According to r2SCAN, the yttrium scandium magnesium nitride YSc2MgN (space group P4/mmm) has a Sc–N nearest-neighbor distance of 2.27 Å, an Y–N nearest-neighbor distance of 2.43 Å and an Y–Mg nearest-neighbor distance of 3.20 Å.
At the r2SCAN level, BaBe2Si2O7 (space group Pnma) shows a Be–O nearest-neighbor distance of 1.60 Å, a Si–O nearest-neighbor distance of 1.61 Å and a Ba–O nearest-neighbor distance of 2.82 Å.
At the r2SCAN+rVV10 level, C4H8N6O2 (space group P21/c) shows a H–N nearest-neighbor distance of 1.01 Å, a C–H nearest-neighbor distance of 1.11 Å, a C–O nearest-neighbor distance of 1.25 Å and a C–N nearest-neighbor distance of 1.31 Å.
According to r2SCAN, the cerium chromium boride CeCr2B6 (space group Immm) has a first-neighbor distance r(B–B) of 1.75 Å, a Cr–B nearest-neighbor distance of 2.11 Å and a Ce–B nearest-neighbor distance of 2.79 Å.
At the r2SCAN level, Sr2MgZn2 intermetallic (space group Immm) shows a first-neighbor distance r(Zn–Zn) of 2.61 Å, a Mg–Zn nearest-neighbor distance of 3.03 Å and a Sr–Zn nearest-neighbor distance of 3.34 Å.
According to r2SCAN, C14 Fe2Sc (space group P6_3/mmc) has a first-neighbor distance r(Fe–Fe) of 2.49 Å and a Sc–Fe nearest-neighbor distance of 2.92 Å.
At the r2SCAN+U level, the zinc uranium fluoride ZnUF6 (space group C2/m) shows a Zn–F nearest-neighbor distance of 2.02 Å and a U–F nearest-neighbor distance of 2.19 Å.
According to r2SCAN, hexagonal MnSb has a Mn–Sb nearest-neighbor distance of 2.80 Å.